compound & symmetry & functional & result & experiment \\
\hline
trigonal Hf$_2$NbN$_3$ & P$\bar{3}$m1, No. 164 & r2SCAN & theoretical density 12.02 g/cm3; crystal binding energy relative to isolated atoms 7.23 eV per atom; density of states at the Fermi level 0.32 per eV per atom & - \\
rhombohedral Ac$_4$Pd$_5$Bi & R$\bar{3}$m, No. 166 & PBE & theoretical density 10.28 g/cm3; formation energy with respect to competing phases 165 meV/atom; crystal binding energy relative to isolated atoms 4.28 eV per atom; density of states at the Fermi level 0.53 per eV per atom & - \\
tetragonal Na$_4$SiS$_4$ & P$\bar{4}$2$_1$c, No. 114 & r2SCAN+rVV10 & theoretical density 2.12 g/cm3; formation energy with respect to competing phases -43 meV/atom; crystal binding energy relative to isolated atoms 3.67 eV per atom & - \\
monoclinic Co$_3$O$_2$(BO$_3$) & P2/m, No. 10 & r2SCAN & theoretical density 5.45 g/cm3; formation energy with respect to competing phases 57 meV/atom; crystal binding energy relative to isolated atoms 5.44 eV per atom & - \\
monoclinic Li$_2$SiAs$_2$ & Cc, No. 9 & r2SCAN & theoretical density 3.32 g/cm3; crystal binding energy relative to isolated atoms 3.25 eV per atom & - \\
tetragonal ThSiTe & I4/mmm, No. 139 & r2SCAN+rVV10 & theoretical density 8.08 g/cm3; formation energy with respect to competing phases 30 meV/atom; crystal binding energy relative to isolated atoms 5.58 eV per atom; density of states at the Fermi level 0.20 per eV per atom & ThSiTe (tetragonal): density = 8.07 g/cm³ (powder, calculated from X-ray cell) \\
orthorhombic KAgO$_2$ & Cmcm, No. 63 & r2SCAN & theoretical density 3.97 g/cm3; formation energy with respect to competing phases 6 meV/atom; crystal binding energy relative to isolated atoms 3.13 eV per atom & - \\
hexagonal SrMn$_4$Bi$_3$Te$_2$ & P$\bar{6}$m2, No. 187 & r2SCAN & theoretical density 7.31 g/cm3; formation energy with respect to competing phases 89 meV/atom; crystal binding energy relative to isolated atoms 3.07 eV per atom; density of states at the Fermi level 0.32 per eV per atom & - \\